We ran r2SCAN+rVV10 on amorphous Al0.72La0.28O1.5 (remark: a learned potential made the glass) and found that its high-frequency dielectric constant is 3.27 and its ε(0) is 13.3.
When amorphous ZnO-GeO2-WO3 (30 mol% GeO2 and 16 mol% WO3, balance ZnO) is calculated with r2SCAN+rVV10 (remark: a learned potential made the glass), the high-frequency dielectric constant is 3.61 and the ε(0) is 11.8.
When amorphous Si82Al18 oxynitride with 73% N is calculated with r2SCAN+rVV10 (remark: a learned potential made the glass), the high-frequency dielectric constant is 3.64 and the ε(0) is 7.79.
We ran r2SCAN+rVV10 on amorphous Al57Zn19Na14Si10 oxide (remark: a learned potential made the glass) and found that its high-frequency dielectric constant is 2.77 and its ε(0) is 8.30.